Simulation summary

Compound  Space group  Case  Method  Remark  Result
bare, unpassivated (-111) surface of the monoclinic polymorph of HfO2  -  C atom (bonded to O and Co, and to O of the surface) of intact adsorbed CoCp(CO)2, surface coverage 0.76 nm⁻²  HSE06 ΔSCF on r2SCAN+rVV10 geometries  its lab check passed, but had no case like this; less sure, as electrons probably drifted into a level that the hole pulls down  C 1s binding energy (referenced to the vacuum level of the adsorbate-free surface, calibrated to one measured line) 292.42 eV
bare In0.5Ga0.5As(110)  -  N atom (bonded to 2 C and Si) of intact adsorbed SiMe2(NMe2)2, coverage 0.69 per nm²  r2SCAN ΔSCF on r2SCAN+rVV10 geometries  not checked against measurements; the alloy is an ordered stand-in  nitrogen 1s core-level shift (CLS) vs. the N atom with 2 C and one Si as nearest neighbours in the free SiMe2(NMe2)2 molecule 0.03 eV; N 1s XPS binding energy shift due to initial-state effects, relative to N attached to 2 C and Si in bis(dimethylamino)dimethylsilane (BDMADMS) vapor 1.32 eV; N 1s final-state shift referenced to N bonded to 2 C and Si in the free Me2Si(NMe2)2 molecule -1.29 eV
(CH3)3CNH2 adsorbed on Mo(110) precovered with 10.7 CO per nm²  -  1.12 nm² cell  optB88-vdW//rev-vdW-DF2  the same calculation in rev-vdW-DF2 missed its lab check on clean surfaces; it binds differently on the clean surface  ΔΔE_ads vs. clean surface (positive = weaker binding) 0.89 eV
InAs (F-43m) with Ca on 6.25% of the In sites (1.1×10²¹ cm⁻³)  -  periodic array of neutral dopants, at the undoped r2SCAN+rVV10 lattice, no spin-orbit coupling  HSE06 on r2SCAN geometries  not checked against measurements  root-mean-square matrix element for hole scattering by dopants, multiplied by the cell volume, at wavevector transfer 0.73 Å⁻¹ and 0.26 eV from the band edge 26 eV Å³
tetragonal Ta4N5  I4/m  C_{i} diffusion, on the way C takes a site of N and pushes that atom out, at the highest saddle for diffusion in three dimensions, C next to 2 N  r²SCAN  -  lower C vibrational frequency ħω normal to the jump path in a rigid host lattice 87 meV; higher vibrational energy ħω of C perpendicular to the migration path (host atoms fixed) 128 meV
the first intermediate in the aqueous cleavage of the Si-O bond of Si(OSiH3)F2-OSiH3 (a cluster model of SiO2) by F⁻  -  1 further explicit water, etchant at 1 mol/L, associative path; at this point: adduct  ωB97M-V/SMD//B3LYP-D4  -  Wiberg index of the scissile Si–O bond to the leaving group 0.69; intrinsic atomic orbital partial charge on the central silicon atom 1.99 e; q_IAO(leaving O) -1.02 e
cubic HfC  Fm-3m  Cd diffusion by exchange with a vacancy, replacing hafnium, with a hafnium-site vacancy as its partner  r²SCAN  -  net atomic charge of Cd from Bader analysis, lowest-energy state 0.66 e; magnetic moment of Cd in the lowest-energy state 0.03 μB; ΔV_rel (ground state) 4.6 Å^3; closest Cd-C contact in the lowest-energy structure 2.39 Å
gaseous c-C4H6F2  -  name: 1,1-difluorocyclobutane  G0W0@ωB97X-D3(BJ)//ωB97X-D3(BJ)  -  electron binding energy of occupied level 7, numbered downward from the highest with degenerate levels taken together 15.7 eV; electron binding energy of occupied level 8, numbered downward from the highest with degenerate levels taken together 16.5 eV; electron binding energy of occupied level 9, numbered downward from the highest with degenerate levels taken together 17.3 eV; electron binding energy of occupied level 10, numbered downward from the highest with degenerate levels taken together 17.9 eV; electron binding energy of occupied level 11, numbered downward from the highest with degenerate levels taken together 18.8 eV; electron binding energy of occupied level 12, numbered downward from the highest with degenerate levels taken together 19.9 eV
deprotonation of [Co(C6H5O7)(H2O)3] to [Co(C6H4O7)(H2O)3]⁻ and H⁺ in aqueous solution  -  ligand, in any protonation state: citrate  PBE0-D3(BJ)/SMD//B3LYP-D4 with 12 explicit outer waters  the same calculation in ωB97M-V/SMD missed its lab check; the method's mean absolute error on like measurements is 2.2 log units  acidity constant pK_a at 25 °C 5.3
CH_ads + O_ads → OH_ads + C_ads on the (100) surface of rhodium  -  -  RPBE//rev-vdW-DF2  -  energy barrier measured from the isolated adsorbed reactants 1.70 eV
reactant complex (RC) for the ligand-exchange reaction GaF3 + SiH2I2 → GaF2I + SiH2FI in the gas phase  -  2S+1 = 1  ωB97X-D3(BJ)  -  silicon–fluorine distance for the bond that the reaction forms 2.75 Å; Mayer bond order (MBO) of the Si–F bond created during the reaction 0.08
clean (001) surface of Si0.25Ge0.75, 2×1-reconstructed  -  band of the antisymmetric P-H stretch of PH2 bonded to Si (one mode per cell) at the reacting site after the step PH3(g) → PH2* + H* (at the two atoms of one dimer (bare Si and bare Si)), supercell cross-section 2.5 nm²  r2SCAN+rVV10  the product may have lower forms  ω_harm 2360 cm^-1; anharmonicity-corrected wavenumber (Morse model) 2267 cm^-1; vibrational wavenumber in the harmonic approximation with hydrogen exchanged for deuterium 1696 cm^-1